Computed values

oxygen vacancy (V_O) in the vicinity of the HfSiO₄/Si(001) interface, 0.7 Å deep in amorphous HfSiO₄, measured from interface 2, the lower (001) face of Si, at a site with 2 Hf and 1 Si nearest neighbours | HISS (remark: one site in one model; a metastable level in HSE06; the same calculation in HSE06 missed its lab check) | energy of the +1/0 charge transition level above the valence-band maximum of silicon 0.10 eV
regular Si-Si bond with added OH near the interface of nitrided SiO2 on Si(001), located in Si, interface 1 at a distance of 1.2 Å | DFT-HSE06 (remark: one site in one model; one charge is only metastable; a lower structure may be missing; its rebonding leaves an atom further out short of a bond; the defect moves or rebonds away from this site; this method missed its lab check) | energy of the +1/0 charge transition level above the valence-band maximum of silicon 1.35 eV
regular Si-Si bond with added Cl near the interface of Si₄O₅N₂ on Si(001), located in Si, interface 1 at a distance of 1.0 Å | TASK (remark: one site in one model; one charge is only metastable; the passivant doesn't stay bonded at the defect; the defect moves or rebonds away from this site; its rebonding leaves an atom further out short of a bond; the same calculation in HSE06 missed its lab check) | energy of the 0/-1 charge transition level above the valence-band maximum of silicon -0.04 eV
B_Si + H near the HfO₂/Si(001) interface, d = 0.0 Å from interface 1 (upper Si(001)/a-HfO₂ interface) into amorphous HfO₂ | DFT-r2SCAN (remark: one site in one model; a metastable level in HSE06; the passivant doesn't stay bonded at the defect; the same calculation in HSE06 missed its lab check) | energy of the -1/-2 charge transition level above the valence-band maximum of silicon 0.13 eV